Simulation summary

r²SCAN predicts that PdPtMo [Imm2, no. 44] has a formation energy of -0.26 eV per atom.

HSE06 predicts that PtNbSi [Pnma, no. 62] has a formation energy of -0.96 eV per atom.

r²SCAN gives Pt3Pd3Nb2 [Pmmm, no. 47] ((1+1) SL) a formation energy of -0.60 eV per atom.

optB88-vdW gives IrRuLaAsSi [P4mm, no. 99] ((1+1) SL) (remark: doubtful: it includes the strain energy of another functional's geometry) a formation energy of -0.75 eV per atom.

MS2 predicts that V2TaTiGe2 [P4mm, no. 99] (remark: doubtful: it includes the strain energy of another functional's geometry) has a formation energy of -0.57 eV per atom.

r2SCAN-L gives MoCrNi [Imma] (remark: doubtful: it includes the strain energy of another functional's geometry) a formation energy of 0.08 eV per atom.

PET-OMat-S+D3(BJ) (machine-learned potential) predicts that AlTlPSb [Pmm2, no. 25] has a formation energy of 0.06 eV per atom.

TM gives MgAl2Se4 [P-42m] (remark: doubtful: it includes the strain energy of another functional's geometry) a formation energy of -0.95 eV per atom.

LDA predicts that PbLi2PH [Cmcm, no. 63] (remark: doubtful: it includes the strain energy of another functional's geometry) has a formation energy of -0.27 eV per atom.

PBEsol+D3(BJ) predicts that ordered Ba0.25Sr0.75InAs [I4mm, no. 107] (remark: doubtful: it includes the strain energy of another functional's geometry) has a formation energy of -0.67 eV per atom.

r2SCAN+rVV10 gives chromium tetraboride (CrB4) [Pnnm, no. 58] (remark: doubtful: it includes the strain energy of another functional's geometry) a formation energy of -0.27 eV per atom.

LDA predicts that Al3CuAg2W2 [P4mm, no. 99] (remark: doubtful: it includes the strain energy of another functional's geometry) has a formation energy of 0.25 eV per atom.